DFT results

CeO4Sr2(010) surface (Pbam), 5.1 Å thick film by HISS+SOC => calculated band gap 4.5 eV
CdO2Zn (Cm), neutral cadmium vacancy (site 2 of 4), calculated in a cell of 32 atoms by r2SCAN+D3(BJ)-ATM => net spin moment of the cell 1.97 μB, largest spin moment on one atom 0.436 μB
As7Ga8P (Pmm2), neutral gallium vacancy (site 5 of 5), vs. pure elements, 32 atoms/cell by r2SCAN => defect formation energy 4.1 eV
BiClTe (P63mc) by PBEsol => hole mass (harmonic mean over directions) 0.728 m_e
Ga2P4Sr3 (C2/c), indium substituting for gallium, substitution level 1/8 by PET-OMat-S (machine-learned potential) => substitution energy 0.4 eV
TaTe3 (P21/m), sheet, 1L by LDA => energy of formation -0.2 eV/atom
Ba2In2O5 (Ima2), Ge substituting for In (6-fold site), 1 in 8 by r2SCAN+D3(BJ)-ATM => substitution energy 1.0 eV
Zr4GeC2As (P-6m2), (11-20) surface, 6.7 Å film by HSE03 => calculated band gap 0.0 eV
AlIn3S4 (Pm) by PBEsol => volume 22 Å³/atom
AlCNb2 MAX phase, ruthenium substituting for aluminum, substitution level 1/8 by r2SCAN+rVV10 => density of states within about 0.4 eV of the Fermi level 0.419 states/eV per atom
MgPb2SnTe4 (P2/m) by r2SCAN+rVV10 => calculated widest gap near the Fermi level 0.277 eV, calculated gap between filled and empty levels 0.277 eV
Ir3Ru(110) surface (P4/mmm), 3.8 Å thick film by r2SCAN+SOC => surface energy 3.1 J/m2
Ni2SbSn2 (P-1), bismuth substituting for antimony, substitution level 1/6 by LDA => density of states within about 0.4 eV of the Fermi level 0.455 states/eV per atom
Ca2GaPt2 (P-1), lithium substituting for gallium, substitution level 1/6 by HSEsol => density of states within about 0.4 eV of the Fermi level 0.300 states/eV per atom
NbPdSi(010) surface (Pnma), 9.4 Å thick film by HSE12s => calculated band gap 0.0 eV
MoTa(100) surface (C2/m), 4.0 Å thick film by r2SCAN+SOC => density of states within about 0.2 eV of the Fermi level 1.102 states/eV per atom
Ni4Ti3 (R-3), beryllium substituting for nickel (14-fold site), substitution level 1/16 by PBEsol => substitution energy 0.5 eV
LaMnP2Ru (I-4m2), neutral lanthanum vacancy, vs. pure elements, 25 atoms/cell by HSE06 (remark: doubtful: it includes the strain energy of another functional's geometry) => defect formation energy 4.7 eV
Mg3Y4Bi (R-3m), (11-20) surface, 10.6 Å film by r2SCAN => mean distance to the nearest neighbour 3.199 Å, distance between the film's outermost nuclei 8.662 Å, shortest distance between two atoms 3.130 Å
In7NP6 (Cm), tin substituting for phosphorus (site 3 of 3), substitution level 1/12 by rVV10 => calculated gap between filled and empty levels 0.000 eV
Ba3MnO9Sn2 (P-3m1), neutral tin vacancy, calculated in a cell of 30 atoms by DD-r2SCANH (remark: doubtful: the run may have ended in a false, metastable or unconverged electronic or spin state) => calculated widest gap near the Fermi level 0.594 eV, calculated gap between filled and empty levels 0.000 eV, net spin moment of the cell 4 μB, largest spin moment on one atom 2.915 μB
Cu5NiRu2(11-20) surface (P3m1), 3.9 Å thick film by HISS (remark: doubtful) => work function 4.3 eV
zircon-type O4SiZr by HSE06 => calculated widest gap near the Fermi level 6.468 eV, calculated gap between filled and empty levels 6.468 eV; vs measured: band gap = 6.5 eV (body-centred tetragonal, approximate)
Pb2SSe2Sn(100) surface (Imm2), 8.4 Å thick film by HSE06 => calculated band gap 1.5 eV